DFT results

Formula, System, Method, Remark, Result
Sn at the hcp Ru Σ13 (31-40)[0001] symmetric tilt boundary, solute coverage of one atom per 0.83 nm², r²SCAN, not checked against measurements; the host has moments that may be an artifact, free-surface segregation energy from a substitutional site in bulk Ru (negative if bound) (solute at its most stable site on either fracture surface) -2.99 eV
magnesium at the coincidence-lattice interface between Ru(0001) and the N-terminated (0001) face of WC-type TaN, "one impurity atom per 1.01 nm², near-coincidence match of 16:13 surface cells, in-plane rotation 13.9°, misfit accommodated by straining TaN 2.2% and 2.2%", r²SCAN, "not checked against measurements; an idealized interface, with no sites tried inside the TaN; the fracture surfaces are metastable", free-surface segregation energy from a substitutional site in bulk Ru (negative if bound) (solute on the Ru fracture surface) -1.67 eV
interfacial Mg in the Ru(0001)/Ti-TiN(111) coincidence interface (Ti-terminated TiN), "one impurity atom per 1.01 nm², near-coincidence match of 16:13 surface cells, in-plane rotation 13.9°, misfit accommodated by straining TiN 0.3% and 0.3%", r²SCAN, "not checked against measurements; an idealized interface, with no sites tried inside the TiN; the conductor would break within itself first", free-surface segregation energy from a substitutional site in bulk Ru (negative if bound) (solute on the TiN fracture surface) -1.03 eV